{"formula": "ZnTiAg₂", "sg": "Fm-3m", "xc": "GGA-PBE", "density of states N(E) averaged over approximately EF ± 0.2 eV [states/eV per atom]": 0.512, "average vF [10⁵ m/s]": 4.040}